Calculated properties

## beta-BeO
PBEsol results
lowest ω_opt(Γ) (< 0 if imaginary): 180.3 cm⁻¹
direction-averaged optical dielectric constant: 3.049
orientationally averaged refractive index in the long-wavelength limit: 1.746
n_e − n_o: -0.015
experimental value: BeO (P63mc): electronic permittivity = 2.9 (square of refractive index); BeO (bromellite, P63mc): size of the birefringence = 0.015 (at 589 nm); BeO (hexagonal, P63mc): refractive index = 1.719 (293 K)

## orthorhombic BaSi2 (Pnma), +1.6% biaxial strain in the (010) plane
PBEsol results
lowest ω_opt(Γ) (< 0 if imaginary): 53.75 cm⁻¹